{"formula": "VSn", "sg": "I4/mmm", "case": "(001) surface, 14.8 Å film", "xc": "rSCAN", "computed bandgap [eV]": 0.0}